| Formula | Space group | System | measured | Theory | Work function [eV] |
|---|---|---|---|---|---|
| AlB2-type scandium diboride | P6/mmm, no. 191 | (10-11) surface | ScB2 (P6/mmm): work function 2.9 eV (Richardson constant 4.6 A/cm2K2) | r²SCAN | 3.74 |